Computed values

Ga4 Rh1 Sc5 (#123) / HSE12 / calculated band gap Eg 0.00 eV
Tl2Te (P-3m1) / DFT-PBEsol / calculated band gap Eg 0.00 eV
Cs1 Gd1 Te4 (#125) / DFT (r2SCAN) / calculated band gap Eg 0.35 eV
cadmium polonide(110) surface (#216), 11.8 Å slab / N12-SX / calculated band gap Eg 1.15 eV
Pd1 Zn3(100) surface (#139), 9.4 Å slab / SG4 / calculated band gap Eg 0.00 eV
Li1 Na1 O4 Se1 (#82) / hybrid DFT (HSE06) / calculated band gap Eg 6.18 eV
BaRuIrAs2 (I-4m2) / hybrid DFT (HSE06) / calculated band gap Eg 0.00 eV
In1 Mg1 Sc3(110) surface (#63), 9.1 Å slab / BEEF-vdW / calculated band gap Eg 0.00 eV
Cu5 Pt4 (#139) / HISS / calculated band gap Eg 0.00 eV
Bi1 Ca1 Cu1(010) surface (#62), 9.2 Å slab / hybrid DFT (HSE06) / calculated band gap Eg 0.28 eV
SrIn5 (Cmmm), (100) surface, 7.0 Å film / HISS / calculated band gap Eg 0.00 eV
Cu1 La1 Pd1 Sn2(010) surface (#11), 13.4 Å slab / AM05 / calculated band gap Eg 0.00 eV
Ba1 Bi2 O6 (#162) / hybrid DFT (HSE06) / calculated band gap Eg 2.96 eV; vs experiment: optical gap 1.93 eV (diffuse reflectance)
BaMgRu2O8 (I-4) / PBEsol+DMFT / calculated band gap Eg 0.00 eV
dicopper tin trisulfide (#43) / DFT-PBEsol / calculated band gap Eg 0.00 eV
Fe4 Mg1 Sn6 (#121) / r2SCAN+rVV10 / calculated band gap Eg 0.00 eV